formula & system & method & remark & result \\
\hline
a free-standing (101) film of 4 cation layers cut from polar orthorhombic (Pca21) HfO2 & polar axis c, with 1 × (F⁻ added on the positive face and O replaced by F on the negative face) per 36 Å² cell & r2SCAN+rVV10 & not checked against measurements; the k-mesh can miss a band edge & surface ionization energy at the positive end of the polarization 6.84 eV; ionization energy of the negative polar surface 7.53 eV; EA (positive polar face) 2.53 eV; electron affinity E_vac − EC on the side with negative bound polarization charge 3.22 eV; calculated Eg (counting any surface states) 4.31 eV \\
isolated slab with 8 metal-atom layers built from bulk P42/nmc ZrO2 in the (110) orientation & lattice allowed to relax in the film plane, areas evaluated as cut, nothing adsorbed, axes of the 3.6 × 3.6 × 5.2 Å cell & one-shot HSE06 on r2SCAN+rVV10 orbitals and geometries & not checked against measurements; the k-mesh can miss a band edge & energy from the valence band maximum to the vacuum level (average of both surfaces) 8.39 eV; Eea averaged over the two sides 3.33 eV; calculated Eg (counting any surface states) 5.06 eV \\